Compound	Space group	Functional	Reflectance (450 nm) [%]	Reflectance (550 nm) [%]	Reflectance (633 nm) [%]	Reflectance (650 nm) [%]
Y3Al	Pm-3m	r²SCAN	45	55	65	67